First-principles data

1. VMoS4, 2D sheet, +1% in-plane uniaxial strain perpendicular to the shortest lattice vector: optB86b-vdW DOS within ~0.2 eV of EF 0.536 states/eV per atom, strain energy 0.912 meV atom⁻¹, 2D uniaxial stress σ (positive in tension) 1.079 N/m
2. L12 Ni3Co: PBEsol DOS within ~0.2 eV of EF 1.523 states/eV per atom, ⟨vF⟩ 2.321 10⁵ m/s, DOS spin polarization near EF -79.73 %, arithmetic mean of the Voigt and Reuss shear moduli 110.5 GPa, Hill Young's modulus EH 285.4 GPa, single-crystal elastic constant C11 318.7 GPa
3. Ga2InLi2As (space group P3m1, #156): r2SCAN+rVV10 DOS within ~0.2 eV of EF 0.243 states/eV per atom
4. SnCuAuSb (space group P3m1, #156): PBE DOS within ~0.2 eV of EF 0.435 states/eV per atom, ⟨vF⟩ 7.736 10⁵ m/s, isotropically averaged Drude plasma energy 6.782 eV, in-plane Drude plasma frequency 7.153 eV, c-axis Drude plasma frequency 5.969 eV, bulk resistivity × MFP, directional mean 10.88 10⁻¹⁶ Ω m²
5. BaCrSb2 (space group I4/mmm): PBE DOS within ~0.2 eV of EF 0.731 states/eV per atom, maximum atom-resolved spin moment 3.089 μ_B
6. Zn2Th (space group P6/mmm, #191): LDA (VWN) DOS within ~0.2 eV of EF 1.077 states/eV per atom, ⟨vF⟩ 3.350 10⁵ m/s
7. ReSTe (space group R3m, #160): PBE DOS within ~0.2 eV of EF 0.748 states/eV per atom, ⟨vF⟩ 3.212 10⁵ m/s
8. AgLaSb2 (space group P4/nmm, #129): r2SCAN DOS within ~0.2 eV of EF 0.236 states/eV per atom
9. CuS (space group P42/mmc, #131), uniaxially strained by -1.5% along [110]: PW91 DOS within ~0.2 eV of EF 0.390 states/eV per atom, ⟨vF⟩ 6.229 10⁵ m/s
10. Li6CS (space group P-6m2): PBE+SOC DOS within ~0.2 eV of EF 0.104 states/eV per atom
11. Ti2NbS6 (space group P-3m1, #164), under an applied pressure of 3 GPa: LAK DOS within ~0.2 eV of EF 0.316 states/eV per atom
12. ordered Sn0.625Ge0.375 (space group P-43m, #215), (001) in-plane biaxial strain of -2.4%: PBE DOS within ~0.2 eV of EF 0.070 states/eV per atom, strain energy 8.220 meV atom⁻¹, mean biaxial stress (tension positive) -1.796 GPa
13. PtIrO4 (space group P-3m1, #164): LDA DOS within ~0.2 eV of EF 0.441 states/eV per atom
14. bcc Pt: PBE DOS within ~0.2 eV of EF 1.020 states/eV per atom, ⟨vF⟩ 6.493 10⁵ m/s, total energy with respect to the face-centered cubic phase 97.88 meV atom⁻¹
15. LiInO (space group P4/mmm, #123), (001) in-plane biaxial strain of +0.5%: PBEsol DOS within ~0.2 eV of EF 0.156 states/eV per atom, strain energy 0.167 meV atom⁻¹, mean biaxial stress (tension positive) 0.772 GPa
16. ordered In0.5Al0.5Sb (space group Cm, #8), fixed InGaSb2 cell: AM05 DOS within ~0.2 eV of EF 0.414 states/eV per atom